Calculated properties

Task: estimate the HISS result for an N dangling bond backed by two Ga and one Al, with the N replaced by S, near the SiO₂/polar Al₀.₂₅Ga₀.₇₅N interfaces (SiO₂/Al₀.₂₅Ga₀.₇₅N interface 2, nitrogen-polar (0001̄) orientation of the Al₀.₂₅Ga₀.₇₅N, 1.1 Å into the Al₀.₂₅Ga₀.₇₅N) (remark: one site in one model; not checked against measurements).
Answer: passivation reaction energy (negative if exothermic) exchanging atoms with orthorhombic S8 and N2 molecules (Fermi level at mid-gap of Al0.25Ga0.75N) -1.54 eV

Q: What does harmonic transition-state theory on r2SCAN+rVV10//rev-vdW-DF2 give for the reaction Ir(CO)2* → Ir(CO)* + CO* on Si-terminated IrSi(011) (axes b < a < c) precovered with 15.3 Si per nm² (1.57 nm² cell) (remark: the same calculation in rev-vdW-DF2 missed its lab check on clean surfaces' barriers; the surface itself rearranges; the layer rearranges into a lower form than its reference; an adsorbed state may be short-lived; the barrier may be too high, as the path starts above the reactants' lowest state; the layer is metastable)?
A: The log10 of the forward rate coefficient in s⁻¹ at 200 °C is 1.5, the log10 of the forward rate coefficient in s⁻¹ at 300 °C is 3.4, the log10 of the forward rate coefficient in s⁻¹ at 400 °C is 4.7 and the log10 of the backward rate constant in site⁻¹ s⁻¹ at 300 °C and unit coverages is 6.2.